We ran r2SCAN+rVV10 on N on Se's site in cristobalite-like GeSe2 in I-42d and found that its distance between N and its nearest neighbor Ge in the 0 charge state is 1.85 Å and its Δr(N) from the lattice site, q = 0 is 0.65 Å.

We ran RPBE on rescaled rev-vdW-DF2 geometries on W substituting for one Si atom at a depth of 0.3 Å in Ni/Si-terminated NiSi(111) (shortest axis b, longest axis c, tungsten relaxes out of the lattice site) (remark: the same calculation in rev-vdW-DF2 missed its lab check on pure metals) and found that its substitution energy of W for Si relative to bulk W and bulk Si is 2.52 eV and its seg. energy (ref. like site at depth 4.9 Å, negative favors this site) is -0.35 eV.

When Na adatom on free-standing monolayer InSe is calculated with HSE06, the thermodynamically stable charge state with the Fermi level at mid-gap is 1 e, the upper end of the range of stable charges is 1 e and the minimum stable defect charge q_min is 0.00 e.

When a substrate-free layer, 2.38 nm thick, parallel to the (111) plane of gold in Fm-3m, No. 225 (10-atomic-layer-thick film) is calculated with r2SCAN, the geometry-optimised interlayer separation (layers 1 and 2 from the top) is 2.419 Å, the geometry-optimised interlayer separation (layers 2 and 3 from the top) is 2.366 Å and the geometry-optimised interlayer separation (layers 3 and 4 from the top) is 2.370 Å.

We ran r2SCAN-D4//ωB97X-D3(BJ) on the gas-phase electron-impact dissociative ionization e + Si(NCO)4 → Si(NCO)3⁺ + NCO + 2e (remark: not checked against measurements) and found that its thermodynamic threshold energy at 0 K is 12.47 eV.

We ran r2SCAN-D4//ωB97X-D3(BJ) on the gas-phase dissociative ionization e⁻ + SnCl3(StBu) → SnCl3⁺ + StBu + 2 e⁻ (remark: not checked against measurements) and found that its thermodynamic threshold energy at 0 K is 11.46 eV.

We ran HSE06 on r2SCAN+rVV10 geometries on tetragonal (P42/nmc) Hf0.5Zr0.5O2 with Y on 6.25% of the cation sites and compensating vacancies on 1.56% of the O sites (clamped to the polar phase's (111) plane at 0% biaxial strain, in its own lowest orientation, one quasi-random Hf15Zr15Y2O63 cell) (remark: the same calculation in r2SCAN+rVV10 missed its lab check) and found that its ΔE vs. polar Pca21 film is 24.3 meV per formula unit.

We ran PBE0-D3(BJ) on gaseous SiCl2(NH3) and found that its Si-Cl bond distance, center to ligand is 2.146 Å, its Si-N bond distance, center to ligand is 2.035 Å, its intrinsic atomic orbital charge on the central Si is 0.50 e and its q_Bader(Si), central atom is 1.52 e.

We ran RPBE on r2SCAN geometries on Al diffusion via vacancies in tantalum mononitride in P-6m2, No. 187 (at a Ta lattice site with a paired Ta vacancy, rich limits bounded by the pure elements or by spontaneously forming vacancies, no competing compounds included) (remark: the same calculation in r2SCAN missed its lab check; a structure wasn't relaxed in its final electronic state; diffusion in real samples may be far faster) and found that its activation energy for diffusion including vacancy formation in the tantalum-rich limit is 5.68 eV and its activation energy for diffusion including vacancy formation in the nitrogen-rich limit is 3.79 eV.

We ran scalar-relativistic r2SCAN on an isolated system of one neutral phosphorus atom and one neutral tin atom (lowest electronic state found, unrestricted calculation) and found that its total spin squared ⟨S²⟩ at an interatomic distance of 0.6 Å is 0.75, its total spin squared ⟨S²⟩ at an interatomic distance of 0.7 Å is 0.75, its total spin squared ⟨S²⟩ at an interatomic distance of 0.8 Å is 0.75, its total spin squared ⟨S²⟩ at an interatomic distance of 0.9 Å is 0.75, its total spin squared ⟨S²⟩ at an interatomic distance of 1 Å is 0.76 and its total spin squared ⟨S²⟩ at an interatomic distance of 1.1 Å is 0.76.

We ran HISS + transition-state theory with r2SCAN prefactors on H2 as a molecular interstitial in an amorphous oxide with cation composition In:Ga = 1:2 (void-adjacent site average) (remark: a learned potential made the glass; not checked against measurements) and found that its common logarithm of the H2 jump rate over the lowest barrier, per second, 100 °C, charge state 0 is -2.0, its common logarithm of the H2 jump rate over the lowest barrier, per second, 250 °C, charge state 0 is 2.1 and its common logarithm of the H2 jump rate over the lowest barrier, per second, 400 °C, charge state 0 is 4.4.

When HCO* → CO* + H* on W(110) is calculated with rev-vdW-DF2 (remark: this method missed its lab check), the transition-state energy relative to the adsorbed reactant is 0.92 eV.

We ran ωB97M-V//r2SCAN+rVV10 on tricarbonyl(1,3-cyclohexadiene)ruthenium adsorbed on OH- and NH-terminated β-Si3N4(0001) (6.0 OH/nm², 6.0 NH/nm²) (cell footprint 1.50 nm²) (remark: not checked against measurements; the slab has a lower form) and found that its adsorption energy for molecular (undissociated) adsorption, negative if favorable is -0.71 eV.

When gaseous CuCl2⁺ (rearranged, cation of: copper dichloride) is calculated with ωB97M-V//ωB97X-D3(BJ), the ground-state spin multiplicity (2S + 1) is 1.

When an O atom (bonded to 1 In and 2 Ga at 1.85 to 2.10 Å) in In-Ga-Zn oxide (amorphous, 3:1:1 metal atomic ratio) (quenched, defect-free, sample ID 4) is calculated with r2SCAN with semicore states (remark: such values missed their lab check; a learned potential made the glass), the ¹⁷O NMR quadrupolar coupling parameter C_Q is 6.19 MHz.

When OH overlayer on Mo(321) (1.11 nm² of surface per periodic cell) is calculated with rev-vdW-DF2, the mean formation energy per adsorbate at 12.6 per nm², against H2O(g) and H2(g) is -1.36 eV and the mean formation energy per adsorbate at 14.4 per nm², against H2O(g) and H2(g) is -1.31 eV.

When the reaction Ga(OCH3)* + F* + Si(CH3)3(OCH3)(g) → Ga(OCH3)2* + SiF(CH3)3(g) at a top Ga atom (originally bonded to 3 F and 2 O) on fluorinated β-Ga2O3(010), with 11.6 F per nm² (1.37 nm² cell) is calculated with r2SCAN+rVV10 (remark: not checked against measurements; the surface is metastable, as it has a lower form), the ΔE_uptake of the ligand is -0.62 eV.

When an In atom (bonded to 5 O; to 6 O without the defect; 2.44 Å from the defect) at an O vacancy holding one H (charge +1; as H on metal; the missing O was bonded to 1 In and 3 Zn; nearest metals Zn at 1.9 Å, Zn at 2.0 Å, Zn at 2.2 Å, In at 2.4 Å and Zn at 3.0 Å) in amorphous In-Zn oxide (In:Zn = 1:1) is calculated with r2SCAN (remark: such values missed their lab check, which had only other elements; a learned potential made the glass), the C_Q(¹¹⁵In) is 189 MHz and the asymmetry parameter of the nuclear quadrupole interaction is 0.69.

When the point defect I_{Si} in beta-moly disilicide is calculated with HSE06 (remark: an unsure finite-size correction; a charge may not be stable; this method missed its lab check), the (2+/3+) thermodynamic transition level above the valence band edge is 0.30 eV, the (2+/3+) thermodynamic transition level below the conduction band edge is 0.24 eV, the (+/2+) thermodynamic transition level above the valence band edge is 0.32 eV, the (+/2+) thermodynamic transition level below the conduction band edge is 0.21 eV, the (−/+) thermodynamic transition level above the valence band edge is 0.38 eV and the (−/+) thermodynamic transition level below the conduction band edge is 0.16 eV.

When a Zn atom (bonded to 5 O at 1.95 to 2.19 Å) in In-Ga-Zn oxide (amorphous, 4:2:3 metal atomic ratio) (quenched, defect-free, sample ID 1) is calculated with r2SCAN (remark: such values missed their lab check; a learned potential made the glass), the electric quadrupole interaction constant C_Q(⁶⁷Zn) is -12.8 MHz and the asymmetry parameter of the nuclear quadrupole interaction is 0.64.

We ran r2SCAN+rVV10 on SiH4 on the clean rutile SnO2(110) surface (molecular adsorbate, areal density 0.78 nm⁻²) (remark: at best metastable, as a reacted form is lower in r2SCAN+rVV10) and found that its E_def,surf is 0.07 eV, its deformation energy of the adsorbate is 0.09 eV, its interaction energy of the strained adsorbate and surface in the distortion/interaction analysis is -0.79 eV, its non-local dispersion part of the adsorption energy is -0.19 eV, its ΔZPE of adsorption is 0.05 eV and its highest harmonic wavenumber of the adsorbate is 2301 1/cm.

When the reaction [CH3O3S]* + HfCp(NMe2)3 → NMe2* + [CH3O3S]Hf(C5H5)(NMe2)2* (HfCp(NMe2)3 = (cyclopentadienyl)tris(dimethylamido)hafnium) at a full inhibitor layer of methanesulfonic acid (bound by MeSO3H + OH* → CH3SO3* + H2O; 4.2 per nm²) on OH-terminated amorphous HfO2 (6.7 OH nm⁻²) (A = 1.19 nm², P = 10 Pa) is calculated with transition-state theory on ωB97M-V//r2SCAN+rVV10 (remark: not checked against measurements; from a constrained structure, not a true saddle; in the adsorbed product the ligand only bridges to the surface; one patch of a glass that a learned potential made; other bonds change too; the product can fall back, so it assumes a further step that takes 1 s; with estimated vibrations), the log10(r_net / s⁻¹) per site at 150 °C, competing reactions neglected is -21.1, the log10(r_net / s⁻¹) per site at 250 °C, competing reactions neglected is -18.4 and the log10(r_net / s⁻¹) per site at 350 °C, competing reactions neglected is -16.8.

When a short-circuited Ru(0001)/Hf0.5Zr0.5O2(111)/Ru(0001) capacitor with a polar Pca2_1 film (6 cation planes thick, ordered alloy, hcp Ru strained to fit the film, abrupt single-domain model, polarization counted from cubic fluorite, with 1 O removed for each outermost cation at its top interface, polarized away from the top interface) is calculated with PBEsol with a finer k-mesh on r2SCAN+rVV10 geometries (remark: the same calculation in HSE06 missed its lab check), the n-type SBH (polarization away from the interface) is 1.34 eV, the electron Schottky barrier height with polarization pointing toward the interface is 1.69 eV, the p-type Schottky barrier with polarisation pointing away from the interface is 2.68 eV and the depth of the valence-band maximum below the electrode Fermi level (P toward the interface) is 2.33 eV.

We ran r2SCAN with HSE06 band edges on interstitial Ta in wurtzite AlN in P63mc (remark: a lower state may be missing; spin-orbit coupling matters here, and is left out; less sure for a partly filled d or f shell; the host's gap may be too narrow) and found that its (+/2+) thermodynamic transition level above the valence band edge is 3.64 eV, its (+/2+) thermodynamic transition level below the conduction band edge is 1.96 eV, its (0/+) thermodynamic transition level above the valence band edge is 4.32 eV, its (0/+) thermodynamic transition level below the conduction band edge is 1.27 eV, its (−/0) thermodynamic transition level above the valence band edge is 4.92 eV and its (−/0) thermodynamic transition level below the conduction band edge is 0.68 eV.

When MoOF4 adsorbed on amorphous MoO3 with 4.1 OH per nm² (a model of molybdenum's native oxide) (1.46 nm² cell) is calculated with transition-state theory on HSE06-D3(BJ)//r2SCAN+rVV10 (remark: not checked against measurements; one patch of a glass that a learned potential made), the Arrhenius E_des for intact molecular desorption at 250 °C is 0.74 eV, the base-10 logarithm of the rate constant for desorption of the intact molecule in s⁻¹ at 150 °C is 8.0, the base-10 logarithm of the rate constant for desorption of the intact molecule in s⁻¹ at 250 °C is 9.7, the base-10 logarithm of the rate constant for desorption of the intact molecule in s⁻¹ at 350 °C is 10.9 and the base-10 logarithm of the rate constant for desorption of the intact molecule in s⁻¹ at 450 °C is 11.7.

When a vacancy of La next to a vacancy of O in hexagonal La2O3 in P-3m1 (charge -2, spin 1/2, on the O site with 4 La at a mean 2.39 Å, about Cs symmetry, nucleus: La with 7 O at 2.37 to 2.73 Å, 6.17 Å from the atom with the most spin) is calculated with DD-PBE0 on HSE06 geometries, the Voronoi spin population of the atom is 0.017 electrons.

We ran transition-state theory with Eckart tunneling on PW6B95-D3(BJ)//ωB97X-D3(BJ) on the gas-phase reaction HfI4 + cyclo[NHSiH2NHSiH2] → Hf(NHSiH2NHSiH2I)I3 (second reactant: a molecular model of a silazane ring of two Si; surface modeled: silicon nitride) (remark: not checked against measurements; a structure keeps a stray imaginary mode; overstated, as the saddle lies below the reactants) and found that its log10 of the high-pressure-limit rate constant (cm³ molecule⁻¹ s⁻¹) at 100 °C is -12.5, its log10 of the high-pressure-limit rate constant (cm³ molecule⁻¹ s⁻¹) at 200 °C is -13.1, its log10 of the high-pressure-limit rate constant (cm³ molecule⁻¹ s⁻¹) at 300 °C is -13.4 and its log10 of the high-pressure-limit rate constant (cm³ molecule⁻¹ s⁻¹) at 400 °C is -13.6.

We ran PBEsol on r2SCAN+rVV10 geometries on the (11-20) 180° domain wall in wurtzite Al0.167Ga0.833N (armchair polarity-inversion boundary, single sample of random alloy occupancy over 240 sites) (remark: not checked against measurements) and found that its domain-wall energy is 357 mJ/m² and its mean energy barrier for one-step propagation of a planar domain wall is 313 mJ/m².

When P_S + V_S (same atomic plane) in a free-standing 2H-MoS2 ML is calculated with r2SCAN+rVV10 (remark: a lower bound, as the guest's own compounds aren't counted; not checked against measurements), the formation energy of the neutral defect under Mo-rich conditions, with P from black P is 2.13 eV and the formation energy of the neutral defect under S-rich conditions, with P from black P is 4.90 eV.

When an O atom (bonded to 1 In and 2 Ga; to 1 In, 1 Ga and 1 Zn without the defect; 2.26 Å from the defect) at interstitial H (charge -1; as a hydroxyl; nearest metals Zn at 2.5 Å, Ga at 2.7 Å, Zn at 2.7 Å, In at 2.8 Å and Zn at 2.8 Å) in InGaZnO4 (amorphous) is calculated with r2SCAN (remark: not checked against measurements; a learned potential made the glass; metals trap two of the electrons, and in HSE06 such forms are almost never as stable as charge +1; includes a lasting rearrangement of the glass; without the cell's charged background, about 0.2 eV higher per unit of positive charge; with the core hole its sign may differ), the initial-state O 1s core-level binding energy shift relative to the O average in the defect-free film is -0.10 eV and the defect-induced initial-state shift in the O 1s binding energy of the same atom is -0.13 eV.

We ran r2SCAN+rVV10//rev-vdW-DF2 on the decomposition of surface-bound CCCCC to surface-bound CCC and C2 on silicon-terminated NiSi2(111) (remark: not checked against measurements) and found that its ΔrE for separately adsorbed species is 0.51 eV.

We ran r2SCAN+rVV10 on the reaction HCl(g) → HCl(surface, split or whole) on HCl-dosed m-ZrO2(-111), initially clean, at an uptake of 5.3 HCl nm⁻² (simulation cell with a 1.33 nm² cross-section parallel to the surface) (remark: not checked against measurements; a rebuilt layer, which a real surface needn't reach) and found that its coverage-averaged reaction energy, 0 → this coverage is -1.71 eV and its mean ΔE_rxn from 3.0 nm⁻² up to this coverage is -1.39 eV.